HSE06 on r²SCAN geometries predicts that a Zn atom (bonded to 4 O; 2.20 Å from the defect) at an O vacancy (charge +2; the missing O was bonded to 4 Zn; nearest metals Zn at 2.2 Å, Zn at 2.6 Å, Zn at 2.8 Å, Ga at 3.1 Å and Zn at 3.3 Å) in amorphous Ga-Zn oxide (Ga:Zn = 1:2) (remark: such values missed their lab check; a learned potential made the glass; includes a lasting rearrangement of the glass) has a quadrupole coupling C_Q of ⁶⁷Zn of -22.3 MHz.